Simulation summary

Formula & Symmetry & Case & Theory & Remark & Result \\
\hline
monoclinic Ge3S2Se & P21/m, No. 11 & point defect Cl_S (site 2 of 2), sublattice concentration 1/8 & r²SCAN+rVV10 & - & substitution energy 0.37 eV \\
trigonal LaNiO6I & P312, No. 149 & - & LDA & doubtful & hole mass (harmonic mean over directions) 6.771 m_e \\
orthorhombic Sc2TiO5 & Cmc21, No. 36 & point defect Ca_Sc (site 1 of 2), sublattice concentration 1/12 & HSE & - & calculated gap between filled and empty levels 2.606 eV; net spin moment of the cell 1 μB; largest spin moment on one atom 0.503 μB \\
hexagonal CaC6 & P63/mmc, No. 194 & neutral point defect V_Ca, supercell of 42 atoms, under calcium-rich conditions & GGA-PBEsol & doubtful & formation energy 0.91 eV \\